DFT results

| formula | case | method | remark | lower limit of log10 r_uptake(Co(0001)) − log10 r_uptake(SiO₂) at 250 °C | lower limit of log10 r_uptake(Co(0001)) − log10 r_uptake(SiO₂) at 350 °C | upper limit of log10 of the uptake rate on Co(0001) over that on SiO₂ at 250 °C | upper limit of log10 of the uptake rate on Co(0001) over that on SiO₂ at 350 °C |
|---|---|---|---|---|---|---|---|
| clean Co(0001) compared with amorphous SiO₂ with an OH density of 4.1 nm⁻² | initial uptake of tricarbonyl(trimethylenemethane)ruthenium after the inhibitor acetylacetone (enol) (100 Pa; a full layer wherever it stays), p_precursor = 10 Pa | transition-state theory on r2SCAN+rVV10 (no better than guessing on published processes) | this method missed its lab check on sticking probabilities; first steps on ideal surfaces, not a film's selectivity; one patch of a glass that a learned potential made; the limits are for a further step that takes 1 s or no time; the reference surface relaxed to a lower form; the slab has a lower form; this approach missed its lab check on selectivity; uptake on Co(0001) is rough | -10.1 | -9.8 | -8.6 | -4.8 |